| compound | space group | method | result |
|---|---|---|---|
| CaScAlSiO$_{6}$ | P2$_{1}$/c | DFT (r2SCAN) | net magnetic moment μ 0.00 μB/atom |
| Tb$_{7}$Cu$_{2}$Te$_{2}$ | Imm2 | hybrid DFT (HSE06) | ρ 8.19 g/cm³; signed distance to the hull of all other phases (positive above) 3 meV atom⁻¹ |
| NiAl$_{2}$ | I4/mmm | DFT (r2SCAN) | volume per atom 14.9 Å³/atom |
| Cu$_{3}$TaSe$_{3}$S | R3m | r2SCAN+D4 | heat of formation -0.61 eV/atom |